tetragonal AgMg2GaTe4 (space group I-42m), Zn_Ga defect by the study of a defect (r²SCAN+rVV10, against HSE06's band edges) => defect formation energy for a midgap Fermi level, minimized over the allowed atomic chemical potentials 0.16 eV
monoclinic Sr6Si2O (space group P21/c), P_i defect by the study of a defect (r²SCAN, against HSE06's band edges) => defect formation energy for a midgap Fermi level, minimized over the allowed atomic chemical potentials 0.23 eV, interstitial E_f at EF = Eg/2 (elemental chemical potential) -2.98 eV
monoclinic Cu2ZnSiTe3S (space group Cm), Ni_Si defect by the study of a defect (r²SCAN, against HSE06's band edges) => defect formation energy for a midgap Fermi level, minimized over the allowed atomic chemical potentials 1.08 eV, formation energy of the defect on its preferred site (Fermi level at midgap, most favourable chemical potentials) 1.08 eV
hexagonal Na3Ca3AlP4 (space group P63mc), Si_P defect by the study of a defect (r²SCAN, against HSE06's band edges, with one trapped carrier's self-interaction removed) => defect formation energy for a midgap Fermi level, minimized over the allowed atomic chemical potentials 0.80 eV
tetragonal MgBeSn2As4 (space group I-4), Mg_i defect by the study of a defect (r²SCAN+rVV10, against HSE06's band edges) => defect formation energy for a midgap Fermi level, minimized over the allowed atomic chemical potentials 1.79 eV, interstitial E_f at EF = Eg/2 (elemental chemical potential) 0.64 eV
tetragonal ZnIn2SnAs4 (space group I-42m), S_i defect by the study of a defect (r²SCAN+rVV10, against HSE06's band edges) => defect formation energy for a midgap Fermi level, minimized over the allowed atomic chemical potentials 2.26 eV, interstitial E_f at EF = Eg/2 (elemental chemical potential) 1.10 eV
monoclinic BeGeAsP (space group Cc), Ni_Ge defect by the study of a defect (r²SCAN, against HSE06's band edges) => defect formation energy for a midgap Fermi level, minimized over the allowed atomic chemical potentials 1.64 eV
zinc-blende magnesium selenide (space group F-43m), As_Mg defect by the study of a defect (r²SCAN+rVV10, against HSE06's band edges) => defect formation energy for a midgap Fermi level, minimized over the allowed atomic chemical potentials 1.40 eV
orthorhombic disilicon dinitride oxide (Si2ON2) (space group Cmc21), Se_N defect by the study of a defect (r²SCAN, against HSE06's band edges) => defect formation energy for a midgap Fermi level, minimized over the allowed atomic chemical potentials 3.50 eV
monoclinic Cu2HgSiTeS3 (space group Cm), Na_i defect by the study of a defect (r²SCAN, against HSE06's band edges) => defect formation energy for a midgap Fermi level, minimized over the allowed atomic chemical potentials 1.44 eV, interstitial E_f at EF = Eg/2 (elemental chemical potential) -0.57 eV
zinc-blende indium monoantimonide (space group F-43m), Ni_i defect by the study of a defect (r²SCAN, against HSE06's band edges) => defect formation energy for a midgap Fermi level, minimized over the allowed atomic chemical potentials 1.63 eV, interstitial E_f at EF = Eg/2 (elemental chemical potential) 1.38 eV
orthorhombic PrTeI (space group Pmmn), Na_i defect by the study of a defect (r²SCAN+rVV10, against HSE06's band edges) => defect formation energy for a midgap Fermi level, minimized over the allowed atomic chemical potentials -0.73 eV, interstitial E_f at EF = Eg/2 (elemental chemical potential) -2.00 eV